Simulation summary

Si2H6* → SiH3SiH2* + H* on Mo(110) precovered with 8.0 O/nm², 1.12 nm² cell by rev-vdW-DF2 (remark: this method missed its lab check on clean surfaces' barriers; the layer rearranges into a higher form than its reference, and a lower one may exist) → saddle-point energy with respect to the gaseous reactant -2.29 eV
gas-phase ligand exchange Pt(CH3)3Cp + BH3 → PtH(CH3)2Cp + BH2CH3 by transition-state theory with Eckart tunneling on ωB97M-V//ωB97X-D3(BJ) (remark: not checked against measurements) → log10 of the high-pressure-limit rate constant (cm³ molecule⁻¹ s⁻¹) at 100 °C -24.0, log10 of the high-pressure-limit rate constant (cm³ molecule⁻¹ s⁻¹) at 200 °C -21.9, log10 of the high-pressure-limit rate constant (cm³ molecule⁻¹ s⁻¹) at 300 °C -20.5, log10 of the high-pressure-limit rate constant (cm³ molecule⁻¹ s⁻¹) at 400 °C -19.6
Si2N2O (space group Cmc21), Al on Si's site next to interstitial H, charge 0, atom: N with 1 H at 1.03 Å, 2 Si at 1.78 to 1.79 Å and 1 Al at 1.96 Å, 1.0 Å from the defect by r2SCAN ΔSCF (remark: such values missed their lab check) → N 1s binding energy shift with respect to the pristine bulk 1.81 eV, N 1s BE shift due to initial-state effects, relative to the perfect lattice 1.54 eV, screening contribution to the N 1s binding-energy shift with respect to the pristine crystal 0.27 eV
isolated slab with 6 metal-atom layers built from bulk P42/nmc Hf0.5Zr0.5O2 in the (110) orientation, indexed on a 3.6 × 3.6 × 5.2 Å cell, Hf and Zr in alternate planes, with 2 HCl taken up on each face per 26 Å² cell by r2SCAN on r2SCAN+rVV10 geometries (remark: not checked against measurements; it may have no barrier to the lower form; only metastable) → E_surf (mean of both faces, relative to the crystal and free HCl at 0 K) 0.00 J/m2, total energy referenced to the bulk monoclinic (P21/c) crystal and isolated HCl molecules at T = 0 K 115.1 meV per cation, ΔE_ads per HCl vs. the bare slab (exothermic if negative) -1.568 eV